Relaxed structures from a DFT study of Sb on Mg's site in MgZnSe2 (P-4m2)

They can include metastable forms and reference structures, such as a clean host or a free molecule. Learned potentials proposed many of the starting structures, and made any amorphous part.

A periodic cell (Mg23SbSe48Zn24, charge +3), relaxed in r2SCAN+rVV10:
96
Lattice="0 8.1612 11.6317 8.1612 -12.2419 0 8.1612 12.2419 0" pbc="T T T"
Mg 8.153 -4.087 0.006
Mg 8.159 0.004 0.001
Mg 8.157 4.094 0.017
Mg 4.181 0.001 0.082
Mg 12.143 0.004 0.083
Se 8.164 -10.212 1.534
Se 8.159 -6.143 1.529
Se 4.124 -2.058 1.515
Se 12.193 -2.057 1.518
Se 8.158 -2.039 1.516
Se 8.159 2.044 1.523
Se 4.126 2.065 1.512
Se 12.19 2.067 1.516
Se 4.082 6.126 1.53
Se 8.158 6.149 1.54
Se 12.236 6.127 1.529
Se 8.161 10.208 1.531
Zn 6.11 -6.11 2.885
Zn 10.207 -6.114 2.886
Zn 6.164 -2.035 2.931
Zn 10.152 -2.037 2.931
Zn 6.161 2.053 2.938
Zn 10.155 2.053 2.94
Zn 6.111 6.11 2.904
Zn 10.207 6.11 2.9
Zn 2.235 2.019 2.999
Zn 14.085 2.022 2.997
Zn 5.933 10.228 2.995
Zn 10.392 10.222 3.002
Se 6.113 -4.087 4.279
Se 10.2 -4.09 4.278
Se 2.04 0 4.324
Se 6.112 0.003 4.289
Se 10.206 0.001 4.29
Se 14.277 0.002 4.325
Se 2.025 4.074 4.264
Se 6.114 4.095 4.297
Se 10.199 4.096 4.297
Se 14.29 4.078 4.264
Se 6.135 8.178 4.272
Se 10.181 8.172 4.275
Mg 8.157 -4.076 5.77
Mg 4.108 0 5.846
Mg 8.158 0.028 5.785
Mg 12.208 -0.001 5.847
Mg 4.072 4.085 5.809
Mg 8.156 4.089 5.815
Mg 12.238 4.086 5.808
Mg 4.071 8.17 5.793
Mg 8.157 8.176 5.833
Mg 12.241 8.167 5.795
Mg 8.158 16.296 5.799
Mg 8.159 12.249 5.862
Se 8.16 -6.114 7.31
Se 8.163 -2.04 7.311
Se 8.156 2.04 7.324
Se 4.076 2.051 7.332
Se 12.236 2.051 7.332
Se 4.082 6.143 7.343
Se 8.159 6.128 7.337
Se 12.234 6.141 7.347
Se 4.084 10.18 7.366
Se 8.16 10.206 7.357
Se 12.237 10.183 7.364
Se 8.158 14.297 7.35
Zn 6.136 -1.843 8.623
Zn 10.187 -1.835 8.626
Zn 14.287 5.937 8.618
Zn 2.032 5.958 8.628
Zn 6.122 2.086 8.685
Zn 10.189 2.095 8.685
Zn 6.136 6.107 8.727
Zn 10.178 6.112 8.733
Zn 10.184 10.226 8.748
Zn 6.105 14.243 8.698
Zn 10.208 14.253 8.702
Zn 6.138 10.216 8.75
Se 6.094 0.048 10.108
Se 10.222 0.054 10.11
Se 14.251 4.045 10.108
Se 2.061 4.055 10.109
Se 6.129 4.082 10.1
Se 10.182 4.086 10.105
Se 2.044 8.168 10.096
Se 6.11 8.158 10.093
Se 10.211 8.166 10.094
Se 14.276 8.17 10.089
Se 6.131 12.246 10.112
Se 10.185 12.253 10.113
Mg 8.157 0.084 11.545
Mg 8.155 16.232 11.542
Mg 4.109 4.059 11.625
Mg 12.203 4.06 11.627
Sb 16.312 8.163 11.621
Mg 4.106 12.274 11.629
Mg 12.211 12.274 11.628

A periodic cell (Mg23SbSe48Zn24, charge -1), relaxed in r2SCAN+rVV10:
96
Lattice="0 8.1612 11.6317 8.1612 -12.2419 0 8.1612 12.2419 0" pbc="T T T"
Mg 4.062 -4.087 0.007
Mg 8.16 -4.066 0.009
Mg 12.238 -4.103 0
Mg 12.238 -0.023 0.015
Sb 15.748 0.039 0.46
Se 8.157 -6.087 1.523
Se 4.069 -2.03 1.514
Se 8.154 -2.031 1.531
Se 4.119 2.014 1.482
Se 8.138 2.023 1.499
Se 12.097 2.053 1.485
Se 4.083 6.087 1.508
Se 8.149 6.076 1.506
Se 12.251 6.119 1.527
Se 12.239 -2.087 1.554
Se 8.222 -9.837 1.783
Se 8.115 9.919 1.794
Zn 14.2 1.148 2.296
Zn 10.196 -6.136 2.897
Zn 6.108 -2.06 2.904
Zn 10.192 -2.067 2.912
Zn 6.124 2.001 2.884
Zn 10.132 2.041 2.93
Zn 2.162 2.102 2.934
Zn 6.113 6.031 2.891
Zn 10.198 6.092 2.883
Zn 6.125 -6.205 2.977
Zn 10.267 10.16 2.981
Zn 6.023 10.017 3.09
Se 14.246 3.997 4.235
Se 6.118 -4.089 4.284
Se 10.189 -4.098 4.3
Se 2.043 0.016 4.268
Se 6.118 -0.019 4.285
Se 10.185 -0.011 4.283
Se 6.125 4.012 4.291
Se 2.086 4.122 4.346
Se 10.17 4.074 4.294
Se 10.222 8.096 4.329
Se 6.07 7.971 4.394
Se 6.091 12.111 4.357
Mg 12.269 4.082 5.746
Mg 16.251 4.075 5.732
Mg 8.14 -4.103 5.821
Mg 4.071 0.016 5.797
Mg 8.154 -0.008 5.81
Mg 12.204 0.026 5.826
Mg 4.112 4.062 5.844
Mg 8.151 4.071 5.827
Mg 8.166 8.129 5.83
Mg 12.266 8.134 5.831
Mg 8.175 12.246 5.811
Mg 4.024 8.115 5.877
Se 8.177 -6.169 7.306
Se 8.184 -2.043 7.314
Se 8.157 2.03 7.343
Se 12.246 2.067 7.329
Se 12.206 6.08 7.31
Se 4.12 10.213 7.301
Se 8.179 10.191 7.325
Se 12.213 10.217 7.295
Se 8.164 14.293 7.32
Se 4.084 2.021 7.36
Se 4.102 6.069 7.365
Se 8.159 6.099 7.36
Zn 6.122 -2.008 8.632
Zn 14.283 6.048 8.623
Zn 10.259 -2.105 8.693
Zn 6.126 2.031 8.739
Zn 10.215 2.041 8.705
Zn 6.123 6.118 8.74
Zn 10.203 6.105 8.722
Zn 2.048 6.157 8.722
Zn 6.136 10.19 8.7
Zn 10.208 10.175 8.724
Zn 6.128 14.276 8.7
Zn 10.186 14.288 8.721
Se 14.049 8.137 9.865
Se 10.233 -0.012 10.047
Se 2.048 8.16 10.017
Se 6.141 -0.025 10.103
Se 2.032 4.082 10.1
Se 6.116 4.069 10.123
Se 10.198 4.069 10.112
Se 14.28 4.07 10.101
Se 10.181 8.135 10.101
Se 6.123 8.163 10.096
Se 6.131 12.236 10.081
Se 10.207 12.235 10.084
Mg 4.015 8.149 11.55
Mg 8.219 0.05 11.591
Mg 8.149 8.149 11.615
Mg 4.083 12.221 11.599
Mg 8.168 12.215 11.603
Mg 12.25 12.254 11.62
Mg 8.16 16.286 11.618

A periodic cell (Mg23SbSe48Zn24, charge -1), relaxed in r2SCAN+rVV10:
96
Lattice="0 8.1612 11.6317 8.1612 -12.2419 0 8.1612 12.2419 0" pbc="T T T"
Mg 8.077 -8.049 0.007
Mg 4.038 -4.092 0.011
Mg 12.225 -4.086 0.008
Mg 8.134 -4.037 0.042
Mg 4.012 -0.012 0.038
Mg 8.131 -0.001 0.009
Mg 4.046 4.106 0.016
Sb 0.515 0.157 0.509
Se 12.205 -2.032 1.521
Se 8.161 2.041 1.514
Se 12.19 2.014 1.494
Se 4.196 2.062 1.504
Se 4.048 6.136 1.546
Se 8.141 6.103 1.512
Se 12.217 6.105 1.535
Se 8.144 -6.037 1.578
Se 4.045 -2.075 1.566
Se 8.137 -2.006 1.565
Se 8.167 9.97 1.725
Se 8.091 -9.711 1.886
Zn 2.065 1.252 2.355
Zn 6.096 -6.113 2.938
Zn 6.088 -2.043 2.934
Zn 10.184 -2.045 2.939
Zn 10.18 2.003 2.885
Zn 6.166 2.065 2.941
Zn 6.101 6.117 2.893
Zn 10.174 6.055 2.905
Zn 6.033 10.178 2.945
Zn 10.186 -6.184 3.016
Zn 14.137 2.114 2.961
Zn 10.232 10.051 3.056
Se 6.094 -4.069 4.326
Se 10.184 -4.067 4.315
Se 6.105 0.014 4.297
Se 10.181 0 4.307
Se 14.241 0.017 4.271
Se 2.073 4.017 4.265
Se 10.16 4.024 4.283
Se 6.128 4.094 4.305
Se 6.076 8.135 4.324
Se 14.189 4.134 4.378
Se 10.195 8.011 4.383
Se 10.183 12.119 4.365
Mg 0.045 4.074 5.727
Mg 8.148 -4.08 5.842
Mg 4.075 0.037 5.828
Mg 8.135 0.007 5.826
Mg 12.225 0.006 5.818
Mg 4.036 4.105 5.778
Mg 8.146 4.072 5.835
Mg 8.12 8.128 5.844
Mg 8.104 12.229 5.82
Mg 12.152 4.063 5.857
Mg 4.042 8.147 5.857
Mg 12.236 8.14 5.875
Se 8.099 -6.161 7.304
Se 8.105 -2.022 7.341
Se 4.061 2.071 7.342
Se 4.084 6.094 7.349
Se 12.158 6.087 7.35
Se 4.075 10.219 7.337
Se 8.115 10.183 7.347
Se 12.193 10.228 7.318
Se 8.125 14.288 7.311
Se 8.133 2.039 7.365
Se 12.195 2.022 7.369
Se 8.126 6.097 7.373
Zn 1.978 6.048 8.634
Zn 6.047 -2.111 8.743
Zn 10.159 -2 8.667
Zn 6.08 2.041 8.741
Zn 14.216 6.159 8.69
Zn 10.175 10.181 8.708
Zn 6.106 14.284 8.717
Zn 10.163 14.263 8.69
Zn 10.163 2.029 8.761
Zn 6.093 6.102 8.753
Zn 10.164 6.123 8.754
Zn 6.091 10.162 8.758
Se 2.183 8.135 9.902
Se 14.239 8.123 10.029
Se 6.073 -0.013 10.087
Se 10.147 -0.016 10.142
Se 6.097 4.07 10.143
Se 10.166 4.077 10.135
Se 14.24 4.081 10.086
Se 6.088 8.131 10.139
Se 10.161 8.161 10.12
Se 6.081 12.24 10.1
Se 10.169 12.234 10.09
Se 10.171 16.306 10.094
Mg 12.275 8.144 11.564
Mg 8.125 12.232 11.611
Mg 12.207 12.238 11.626
Mg 8.115 16.295 11.59

A periodic cell (Mg11SbSe24Zn12, charge -1), relaxed in r2SCAN+rVV10:
48
Lattice="-4.0806 -8.1612 -5.8158 4.0806 -8.1612 5.8158 -8.1612 4.0806 5.8158" pbc="T T T"
Zn -6.227 -6.065 -2.85
Zn -2.002 -5.996 -2.788
Se -1.974 -12.179 -1.571
Se -6.146 -8.164 -1.542
Se -2.006 -8.079 -1.484
Se -2.069 -3.952 -1.461
Se -6.226 -4.063 -1.428
Mg 0.007 -8.223 0.039
Mg -4.082 -8.128 -0.042
Mg -4.135 -4.063 0.015
Mg -0.028 -4.115 -0.009
Mg -8.383 -4.101 0.126
Sb -11.523 -4.251 0.507
Se -4.046 -10.183 1.426
Se -0.041 -10.274 1.515
Se -8.027 -6.177 1.546
Se -0.014 -6.161 1.491
Se -4.051 -6.116 1.523
Se -4.152 -2.013 1.529
Se -8.18 -2.012 1.579
Se 0.002 -14.122 1.743
Se -0.095 -2.442 1.865
Zn -6.122 -10.152 2.743
Zn -10.137 -5.875 2.756
Zn -2.075 -10.255 2.912
Zn 1.979 -10.094 2.915
Zn -2.014 -6.146 2.899
Zn 1.994 -6.094 2.936
Zn -6.154 -2.02 2.939
Zn -6.036 -6.148 2.953
Zn -2.212 -2.101 2.986
Se -5.889 -12.239 3.951
Se 2.072 -8.106 4.217
Se -6.087 -8.222 4.278
Se -2.03 -8.195 4.265
Se -6.128 -4.086 4.301
Se -6.142 0.05 4.29
Se -2.098 -4.154 4.353
Mg 0.085 -8.184 5.708
Mg 0.059 -4.082 5.731
Mg -8.156 -8.222 5.777
Mg -4.049 -8.209 5.793
Mg -4.093 0.004 5.799
Mg -4.12 -4.118 5.864
Se 0.025 -6.149 7.244
Se -4.141 -6.186 7.312
Se -4.125 -2.028 7.289
Zn -2.049 -6.168 8.572

A periodic cell (Mg11SbSe24Zn12, charge +3), relaxed in HSE06 with forces of up to 0.14 eV/Å left:
48
Lattice="-4.0806 -8.1612 -5.8158 4.0806 -8.1612 5.8158 -8.1612 4.0806 5.8158" pbc="T T T"
Zn -6.282 -6.167 -2.83
Se -6.133 -4.101 -1.561
Se -2.086 -12.19 -1.523
Se -6.102 -8.178 -1.51
Se -2.041 -8.167 -1.479
Se -2.084 -4.136 -1.546
Mg -4.127 -12.189 0
Mg -4.082 -8.176 0.049
Mg -4.115 -4.131 -0.003
Mg -8.069 -4.096 0.077
Se -0.005 -14.321 1.5
Se -8.12 -6.15 1.509
Se -4.077 -6.133 1.524
Se 0.014 -6.114 1.548
Se -4.112 -2.066 1.476
Se -8.13 -2.02 1.484
Se 0.002 -2.013 1.487
Se -4.094 -10.215 1.573
Se -0.003 -10.205 1.552
Zn -6.149 -10.015 2.844
Zn -2.049 -10.185 2.93
Zn -6.085 -6.096 2.917
Zn -2.057 -6.113 2.893
Zn -6.118 -2.075 2.907
Zn -10.029 -6.065 2.969
Zn -10.029 -2.107 2.962
Zn -2.218 -2.018 2.961
Se -2.022 -4.061 4.245
Se -6.144 -12.241 4.308
Se 2.06 -8.163 4.302
Se -6.106 -8.121 4.326
Se -1.989 -8.144 4.277
Se -6.129 -4.079 4.294
Se -6.106 -0.037 4.3
Mg -8.171 -8.067 5.739
Mg -8.171 -0.102 5.723
Mg -4.034 -8.145 5.783
Mg -8.126 -4.079 5.837
Mg -4.071 -4.073 5.755
Mg -4.071 -0.018 5.814
Mg -0.078 -8.143 5.907
Se -4.079 -6.099 7.301
Se -0.052 -6.066 7.344
Se -4.07 -2.063 7.321
Zn -6.09 -6.288 8.621
Zn -6.084 -1.872 8.634
Zn -2.097 -6.279 8.665
Sb -4.083 -4.083 11.613

A periodic cell (Mg11SbSe24Zn12, charge +2, net moment 1 μB), relaxed in HSE06 with forces of up to 0.11 eV/Å left:
48
Lattice="-4.0806 -8.1612 -5.8158 4.0806 -8.1612 5.8158 -8.1612 4.0806 5.8158" pbc="T T T"
Zn -6.227 -6.139 -2.844
Se -2.061 -12.23 -1.517
Se -6.11 -8.172 -1.52
Se -2.038 -8.163 -1.504
Se -6.122 -4.082 -1.54
Se -2.059 -4.094 -1.526
Mg -4.079 -8.164 0.019
Mg -4.098 -4.109 0.002
Mg -8.085 -4.086 0.059
Se -4.078 -10.205 1.532
Se -0.01 -10.196 1.536
Se -8.143 -6.139 1.516
Se -4.082 -6.128 1.52
Se -0.003 -6.121 1.532
Se -4.095 -2.054 1.497
Se -8.149 -2.025 1.506
Se -0.003 -14.219 1.574
Se 0.003 -2.103 1.564
Zn -6.124 -10.081 2.847
Zn -2.05 -10.19 2.918
Zn -6.1 -6.107 2.911
Zn -2.057 -6.117 2.898
Zn -6.118 -2.062 2.907
Zn -10.087 -6.1 2.962
Zn -10.089 -2.066 2.961
Zn -2.155 -2.038 2.954
Se -6.05 -12.242 4.236
Se 1.975 -8.163 4.229
Se -2.029 -8.152 4.278
Se -6.116 -8.144 4.305
Se -6.126 -4.08 4.291
Se -2.038 -4.08 4.274
Se -6.109 -0.017 4.292
Mg -4.061 -8.155 5.795
Mg -8.164 -8.084 5.766
Mg -8.141 -4.079 5.824
Mg -4.081 -4.078 5.784
Mg -0.029 -4.054 5.812
Mg -8.16 -0.077 5.755
Mg -4.072 -0.01 5.812
Mg -0.071 -8.161 5.862
Se -4.078 -6.112 7.317
Se -0.012 -6.101 7.326
Se -4.074 -2.052 7.327
Zn -6.108 -6.227 8.645
Zn -2.06 -6.23 8.665
Zn -6.107 -1.934 8.651
Sb -4.08 -4.08 11.622

A periodic cell (Mg11SbSe24Zn12, charge +1), relaxed in HSE06:
48
Lattice="-4.0806 -8.1612 -5.8158 4.0806 -8.1612 5.8158 -8.1612 4.0806 5.8158" pbc="T T T"
Zn -6.191 -6.09 -2.83
Se -2.037 -12.252 -1.503
Se -6.115 -8.149 -1.507
Se -2.036 -8.146 -1.512
Se -6.118 -4.042 -1.494
Se -2.033 -4.042 -1.486
Mg -4.088 -12.233 0
Mg -8.155 -8.152 0.004
Mg -4.071 -8.141 0.006
Mg -4.079 -4.077 0.02
Mg -8.116 -4.063 0.052
Se -4.059 -10.19 1.5
Se -0.017 -10.171 1.523
Se -8.162 -6.119 1.526
Se -4.086 -6.113 1.524
Se -0.02 -6.112 1.523
Se -8.165 -2.014 1.532
Se -4.087 -2.034 1.528
Se -0.005 -2.171 1.645
Se -0.002 -14.093 1.664
Zn -6.103 -10.125 2.841
Zn -2.049 -10.183 2.916
Zn -6.116 -6.108 2.909
Zn -2.059 -6.109 2.911
Zn -6.122 -2.044 2.916
Zn -10.133 -6.119 2.972
Zn -10.133 -2.008 2.98
Zn -2.119 -2.045 2.978
Se -5.97 -12.239 4.169
Se 1.912 -8.157 4.18
Se -6.124 -8.152 4.29
Se -2.058 -8.148 4.289
Se -6.128 -4.076 4.295
Se -2.051 -4.09 4.317
Se -6.107 0.002 4.296
Sb -8.149 -12.214 5.83
Mg -4.087 -8.156 5.804
Mg -0.057 -8.17 5.83
Mg -8.154 -8.087 5.794
Mg -8.153 -4.061 5.818
Mg -4.097 -4.082 5.812
Mg -8.142 -0.035 5.795
Se -4.078 -6.121 7.327
Se 0.023 -6.123 7.317
Se -4.079 -2.038 7.324
Zn -6.124 -6.18 8.661
Zn -2.026 -6.192 8.661
Zn -6.126 -1.966 8.66

A periodic cell (Mg11SbSe24Zn12, net moment 1 μB), relaxed in HSE06:
48
Lattice="-4.0806 -8.1612 -5.8158 4.0806 -8.1612 5.8158 -8.1612 4.0806 5.8158" pbc="T T T"
Zn -2.012 -10.238 -2.84
Zn -6.27 -6.061 -2.838
Zn -2.019 -6.035 -2.836
Se -2.024 -12.289 -1.503
Se -6.156 -8.139 -1.522
Se -2.039 -8.135 -1.542
Se -6.172 -4.027 -1.469
Se -2.044 -4.007 -1.471
Mg -4.081 -8.118 -0.045
Mg -0.02 -8.149 0.005
Mg -8.264 -4.062 -0.002
Mg -4.105 -4.07 0.008
Sb -11.604 -4.048 0.406
Se -4.046 -10.165 1.436
Se -0.002 -10.178 1.52
Se -8.199 -6.117 1.504
Se -4.096 -6.113 1.513
Se 0 -6.125 1.529
Se -8.215 -2.014 1.504
Se -4.13 -2.021 1.507
Se -0.064 -14.023 1.73
Se -0.06 -2.235 1.71
Zn -6.131 -10.137 2.738
Zn -2.052 -10.195 2.89
Zn 2.034 -10.14 2.926
Zn 2.042 -6.186 2.933
Zn -6.146 -6.116 2.88
Zn -2.05 -6.126 2.894
Zn -6.17 -2.036 2.881
Zn -2.181 -2.053 2.975
Se -5.931 -12.258 3.946
Se -6.135 -8.181 4.238
Se -2.023 -8.163 4.277
Se 2.183 -8.168 4.325
Se -6.164 -4.077 4.265
Se -2.081 -4.108 4.316
Se -6.155 0.018 4.255
Mg -4.087 -8.179 5.748
Mg 0.09 -8.195 5.718
Mg -8.146 -8.104 5.79
Mg -4.134 -4.094 5.799
Mg -0.006 -4.08 5.793
Mg -8.16 -0.03 5.807
Mg -4.127 0.021 5.787
Se 0.006 -6.165 7.244
Se -4.147 -6.156 7.266
Se -4.131 -2.027 7.271
Zn -2.072 -6.21 8.548

A periodic cell (Mg11SbSe24Zn12, charge -1), relaxed in HSE06:
48
Lattice="-4.0806 -8.1612 -5.8158 4.0806 -8.1612 5.8158 -8.1612 4.0806 5.8158" pbc="T T T"
Zn -6.266 -6.015 -2.785
Se -2.006 -12.343 -1.498
Se -6.124 -8.137 -1.509
Se -1.984 -8.149 -1.497
Se -2.031 -3.981 -1.442
Se -6.293 -4.017 -1.348
Mg 0.008 -12.303 0.011
Mg 0.023 -8.154 0.04
Mg -8.162 -8.135 -0.006
Mg -4.047 -8.12 -0.038
Mg -4.13 -4.066 -0.01
Mg -8.509 -4.055 0.179
Sb -11.488 -3.943 0.428
Se -4.051 -10.174 1.429
Se -0.078 -10.235 1.472
Se -4.076 -6.111 1.519
Se -0.018 -6.065 1.469
Se -4.063 -2.027 1.52
Se -8.117 -6.16 1.573
Se -8.109 -1.976 1.592
Se 0.064 -2.136 1.725
Se -0.012 -13.986 1.895
Zn -6.142 -10.195 2.743
Zn -2.083 -10.256 2.928
Zn 1.948 -10.177 2.867
Zn -6.086 -6.157 2.94
Zn 1.992 -6.218 2.898
Zn -2.023 -6.127 2.886
Zn -6.068 -2.024 2.935
Zn -2.075 -2.034 2.945
Zn -10.096 -6.17 3.02
Zn -10.101 -1.97 3.024
Se -5.871 -12.308 3.878
Se 2.065 -8.212 4.195
Se -6.127 -8.247 4.274
Se -2.039 -8.172 4.26
Se -6.113 -4.092 4.301
Se -2.036 -4.101 4.306
Se -6.11 0.04 4.286
Mg 0.092 -8.22 5.683
Mg -4.068 -8.215 5.763
Mg -4.077 -4.107 5.817
Mg 0.025 -4.11 5.809
Mg -8.14 0.086 5.813
Se 0.041 -6.208 7.24
Se -4.162 -6.185 7.252
Se -4.138 -2.032 7.265
Zn -2.072 -6.227 8.515

A periodic cell (Mg11SbSe24Zn12, charge +3), relaxed in DD-RSH-CAM:
48
Lattice="-4.0806 -8.1612 -5.8158 4.0806 -8.1612 5.8158 -8.1612 4.0806 5.8158" pbc="T T T"
Zn -6.287 -6.166 -2.821
Se -2.087 -12.194 -1.507
Se -6.099 -8.18 -1.495
Se -2.04 -8.167 -1.461
Se -6.134 -4.099 -1.546
Se -2.087 -4.133 -1.529
Mg -4.13 -12.189 0.001
Mg -4.081 -8.177 0.049
Mg -4.118 -4.132 -0.002
Mg -8.063 -4.094 0.082
Se -0.008 -14.313 1.488
Se -0.005 -10.205 1.539
Se -8.123 -6.151 1.494
Se -4.078 -6.134 1.509
Se 0.011 -6.113 1.532
Se -4.11 -2.066 1.46
Se -8.133 -2.018 1.47
Se 0.001 -2.022 1.477
Se -4.09 -10.215 1.557
Zn -6.146 -10.011 2.837
Zn -2.049 -10.185 2.931
Zn -6.086 -6.097 2.915
Zn -2.057 -6.113 2.893
Zn -6.117 -2.075 2.904
Zn -10.027 -6.067 2.976
Zn -10.027 -2.106 2.969
Zn -2.221 -2.021 2.966
Se -6.136 -12.239 4.318
Se 2.055 -8.161 4.313
Se -6.107 -8.123 4.34
Se -1.987 -8.143 4.29
Se -6.13 -4.079 4.308
Se -2.022 -4.063 4.261
Se -6.105 -0.035 4.314
Mg -8.173 -8.06 5.737
Mg -8.173 -0.106 5.718
Mg -4.032 -8.145 5.78
Mg -8.127 -4.08 5.84
Mg -4.071 -4.073 5.753
Mg -4.068 -0.02 5.812
Mg -0.082 -8.142 5.91
Se -4.078 -6.099 7.283
Se -0.047 -6.066 7.329
Se -4.07 -2.064 7.305
Zn -6.09 -6.292 8.616
Zn -6.086 -1.868 8.628
Zn -2.095 -6.282 8.658
Sb -4.079 -4.087 11.617

A periodic cell (Mg11SbSe24Zn12, charge +2, net moment 1 μB), relaxed in DD-RSH-CAM with forces of up to 0.15 eV/Å left:
48
Lattice="-4.0806 -8.1612 -5.8158 4.0806 -8.1612 5.8158 -8.1612 4.0806 5.8158" pbc="T T T"
Zn -6.226 -6.139 -2.843
Se -2.061 -12.234 -1.5
Se -6.108 -8.172 -1.505
Se -2.039 -8.164 -1.489
Se -6.121 -4.082 -1.526
Se -2.059 -4.09 -1.509
Mg -4.079 -8.164 0.019
Mg -4.098 -4.109 0.002
Mg -8.081 -4.085 0.059
Se -4.077 -10.205 1.516
Se -0.012 -10.195 1.521
Se -8.145 -6.138 1.5
Se -4.083 -6.128 1.504
Se -0.004 -6.122 1.517
Se -4.093 -2.053 1.481
Se 0.003 -2.101 1.544
Se -8.151 -2.025 1.491
Se -0.003 -14.221 1.554
Zn -6.123 -10.082 2.846
Zn -2.051 -10.189 2.918
Zn -6.101 -6.108 2.911
Zn -2.058 -6.117 2.898
Zn -6.117 -2.061 2.906
Zn -10.088 -6.102 2.965
Zn -10.09 -2.064 2.963
Zn -2.154 -2.04 2.956
Se 1.978 -8.163 4.249
Se -6.053 -12.242 4.257
Se -2.03 -8.152 4.292
Se -6.117 -8.147 4.321
Se -6.126 -4.08 4.306
Se -2.037 -4.081 4.29
Se -6.109 -0.015 4.308
Mg -4.061 -8.154 5.794
Mg -8.165 -8.082 5.766
Mg -8.142 -4.079 5.824
Mg -4.08 -4.078 5.784
Mg -0.029 -4.054 5.812
Mg -8.161 -0.08 5.755
Mg -4.071 -0.011 5.811
Mg -0.074 -8.16 5.862
Se -4.078 -6.112 7.302
Se -0.008 -6.102 7.309
Se -4.074 -2.053 7.312
Zn -6.109 -6.226 8.644
Zn -2.057 -6.229 8.662
Zn -6.108 -1.935 8.65
Sb -4.081 -4.079 11.623

A periodic cell (Mg11SbSe24Zn12, charge +1), relaxed in DD-RSH-CAM:
48
Lattice="-4.0806 -8.1612 -5.8158 4.0806 -8.1612 5.8158 -8.1612 4.0806 5.8158" pbc="T T T"
Zn -6.191 -6.088 -2.828
Se -2.038 -12.254 -1.488
Se -6.114 -8.149 -1.493
Se -2.037 -8.146 -1.499
Se -6.116 -4.041 -1.479
Se -2.033 -4.039 -1.47
Mg -4.088 -12.233 0.001
Mg -8.155 -8.153 0.004
Mg -4.071 -8.141 0.005
Mg -4.078 -4.077 0.021
Mg -8.113 -4.062 0.052
Se -4.059 -10.189 1.484
Se -0.017 -10.169 1.507
Se -8.163 -6.119 1.51
Se -4.087 -6.113 1.509
Se -0.02 -6.114 1.509
Se -8.166 -2.013 1.517
Se -4.086 -2.033 1.513
Se -0.001 -14.09 1.649
Se -0.004 -2.172 1.628
Zn -6.102 -10.125 2.84
Zn -2.049 -10.183 2.915
Zn -6.116 -6.107 2.909
Zn -2.059 -6.109 2.911
Zn -6.122 -2.043 2.915
Zn -10.133 -6.12 2.973
Zn -10.133 -2.006 2.982
Zn -2.119 -2.046 2.979
Se -5.969 -12.24 4.186
Se 1.912 -8.158 4.197
Se -6.125 -8.153 4.305
Se -2.06 -8.148 4.303
Se -6.128 -4.075 4.309
Se -2.051 -4.091 4.332
Se -6.107 0.003 4.311
Sb -8.149 -12.213 5.831
Mg -4.088 -8.156 5.804
Mg -0.059 -8.17 5.829
Mg -8.155 -8.084 5.794
Mg -8.154 -4.061 5.817
Mg -4.097 -4.082 5.812
Mg -8.142 -0.039 5.795
Se -4.078 -6.12 7.312
Se 0.025 -6.124 7.301
Se -4.078 -2.038 7.31
Zn -6.126 -6.181 8.66
Zn -2.025 -6.192 8.659
Zn -6.126 -1.967 8.66

A periodic cell (Mg11SbSe24Zn12, net moment 1 μB), relaxed in DD-RSH-CAM:
48
Lattice="-4.0806 -8.1612 -5.8158 4.0806 -8.1612 5.8158 -8.1612 4.0806 5.8158" pbc="T T T"
Zn -2.013 -10.237 -2.842
Zn -6.275 -6.06 -2.837
Zn -2.02 -6.035 -2.839
Se -2.025 -12.287 -1.49
Se -6.155 -8.138 -1.508
Se -2.039 -8.134 -1.53
Se -6.169 -4.027 -1.454
Se -2.045 -4.009 -1.457
Mg -4.081 -8.118 -0.045
Mg -0.019 -8.149 0.004
Mg -8.257 -4.062 -0.003
Mg -4.104 -4.07 0.009
Sb -11.594 -4.048 0.414
Se -4.047 -10.165 1.421
Se -0.001 -10.176 1.507
Se -8.2 -6.117 1.487
Se -4.096 -6.114 1.498
Se 0.001 -6.126 1.516
Se -8.216 -2.013 1.488
Se -4.131 -2.02 1.493
Se -0.069 -14.02 1.715
Se -0.062 -2.236 1.694
Zn -6.131 -10.135 2.738
Zn -2.052 -10.197 2.89
Zn 2.034 -10.14 2.928
Zn 2.043 -6.187 2.936
Zn -6.147 -6.116 2.879
Zn -2.049 -6.126 2.895
Zn -6.171 -2.036 2.88
Zn -2.183 -2.052 2.976
Se -5.925 -12.259 3.959
Se -6.137 -8.181 4.253
Se -2.023 -8.164 4.291
Se 2.185 -8.169 4.346
Se -6.165 -4.077 4.278
Se -2.081 -4.107 4.331
Se -6.156 0.018 4.271
Mg -4.088 -8.179 5.747
Mg 0.089 -8.195 5.718
Mg -8.148 -8.1 5.791
Mg -4.135 -4.094 5.798
Mg -0.006 -4.08 5.793
Mg -8.162 -0.034 5.808
Mg -4.127 0.02 5.787
Se 0.005 -6.165 7.228
Se -4.149 -6.156 7.252
Se -4.133 -2.028 7.257
Zn -2.073 -6.213 8.547
